Formula  Case  Theory  Remark  Result
4H-SiC (P63mc) doped with 7.6×10²⁰ cm⁻³ Mg (1.56% of the C sublattice)  periodic array of neutral dopants, site beside 4 Si (hexagonal), at the undoped r2SCAN lattice, site symmetry m, no spin-orbit coupling  r²SCAN  not checked against measurements; another form is close in energy, and other methods may prefer it; one dopant per cell can't show mixed charge states  no. of free carriers per dopant (host conduction or valence band) 0.00
Si3Ge (space group P-4m2) in which Sn replaces 1.04% of the Si atoms (3.8×10²⁰ cm⁻³)  ordered alloy, periodic array of neutral dopants, site beside 2 Si and 2 Ge, at the undoped r2SCAN lattice, site symmetry mm2, no spin-orbit coupling  HSE06 on r2SCAN geometries  not checked against measurements; another form is close in energy, and other methods may prefer it  no. of free carriers per dopant (host conduction or valence band) 0.00; calculated lowest unoccupied minus highest occupied band energy in the doped supercell over the k-point set 0.879 eV